Calculated properties

PdDySb (P6_3mc, No. 186) was studied in r²SCAN, where its ε_2^inter(0.5 eV) equals 9.3, its ε_2^inter(0.75 eV) equals 13, its ε_2^inter(1 eV) equals 11, its ε_2^inter(1.25 eV) equals 9.6, its ε_2^inter(1.5 eV) equals 8.5 and its ε_2^inter(2 eV) equals 13.